Simulation summary

According to r²SCAN on HSE06 geometries, Os on Ga's site in wurtzite GaN in P63mc (charge +3, spin 1, about C3v symmetry, nucleus: Ga with 4 N at 1.91 to 2.07 Å, 3.27 Å from the atom with the most spin, mean of 6 alike) (remark: the isotropic part lacks core polarization; in a test radical the isotropic part was over 25% off the all-electron value) has a ⁶⁹Ga isotropic hyperfine coupling of 20.2 MHz and a Ga-69 dipolar hyperfine constant A_dip (A∥ = A_iso + 2A_dip) of 3.83 MHz.